Computed values

wurtzite AlN, complex of a scandium dopant on an aluminum site and a boron dopant on an aluminum site, charge +1, spin 1/2, about Cs symmetry, nucleus: Al with 4 N at 1.87 to 1.93 Å, 1.93 Å from the atom with the most spin by HSE06 hybrid DFT (remark: the isotropic part lacks core polarization) -> isotropic ²⁷Al hyperfine coupling a -23.5 MHz, axial ²⁷Al hyperfine coupling b (A∥ = a + 2b) 1.13 MHz
theta-Al2O3, complex of hydrogen in an interstitial position and a nitrogen dopant on an oxygen site, charge +1, spin 1/2, on the O site with 3 Al at a mean 1.79 Å, about C1 symmetry, nucleus: Al with 5 O at 1.87 to 2.03 Å and 1 N at 1.91 Å, 1.91 Å from the atom with the most spin by HSE06 hybrid DFT (remark: this charge is never the stable one; the isotropic part lacks core polarization) -> isotropic ²⁷Al hyperfine coupling a -28.4 MHz, axial ²⁷Al hyperfine coupling b (A∥ = a + 2b) 0.80 MHz